Computed values

[MACE-MPA-0 (machine-learned potential)] Ga4Sn3Pb (I-42m), at 1.5 GPa: V/N = 24 Å^3/atom
[r2SCAN meta-GGA] Al4GeO8 (C2/m): V/N = 10 Å^3/atom
[rev-vdW-DF2] In2Al2P3Sb (Cmm2), Cmm2 order: V/N = 26 Å^3/atom
[DFT (PBEsol)] Zr3TiN4 (Pm-3m): V/N = 11 Å^3/atom
[MACE-MPA-0 (machine-learned potential)] MgCdZn4S6 (R3m), +0.5% biaxial strain in the (11-20) plane: V/N = 22 Å^3/atom
[r2SCAN meta-GGA] GeSiCSn (Pmm2): V/N = 18 Å^3/atom
[PET-OMat-S+D3(BJ) (machine-learned potential)] Cs4MnAs2Cl12 (R-3m), +0.75% uniaxial strain along [1-100]: V/N = 29 Å^3/atom
[DFT (PBE)] CdHgSbCl (P3m1), at 0.5 GPa: V/N = 35 Å^3/atom